Computed values

InGaZnO4 in the amorphous phase, Ga atom (neighbours O at 1.82, 1.84, 1.86 and 1.87 Å; nearest metal Zn at 2.98 Å; 1.94 Å from the defect) at an O vacancy (charge +2; the missing O was bonded to 1 In and 2 Ga; nearest metals Ga at 1.9 Å, Ga at 2.2 Å, In at 2.3 Å, Zn at 2.8 Å and Zn at 2.9 Å) / r²SCAN (remark: not checked against measurements; a learned potential made the glass; without the cell's charged background, about 0.2 eV higher per unit of positive charge; with the core hole its sign may differ) / Ga 1s binding energy shift in the initial-state approximation, relative to the Ga mean in the pristine film: 0.09 eV / Ga 1s binding energy shift in the initial-state approximation, relative to the same atom without the defect: 0.53 eV